DFT results

Formula; Symmetry; Theory; Result; expt.
As6 Co2 Fe4 Li5; P2, monoclinic; r²SCAN; "mass density 4.98 g/cm³; energy relative to competing phases 52 meV atom⁻¹; cohesive energy of the solid 3.55 eV/atom"; -
3R-calcium digermanide; R-3m, rhombohedral; r2SCAN+rVV10; "mass density 4.35 g/cm³; energy relative to competing phases -46 meV atom⁻¹; cohesive energy of the solid 4.02 eV/atom; density of states at the Fermi energy 0.15 per eV per atom"; -
bismuth niobate; P3, trigonal; r²SCAN; "mass density 4.83 g/cm³; cohesive energy of the solid 5.50 eV/atom"; BiNbO4 (phase not stated): density = 7.297 g/cm³ (from XRD lattice parameters)
C2 Ni1 Pa2; I4/mmm, tetragonal; r²SCAN; "mass density 11.79 g/cm³; energy relative to competing phases -47 meV atom⁻¹; cohesive energy of the solid 7.08 eV/atom; density of states at the Fermi energy 0.46 per eV per atom"; -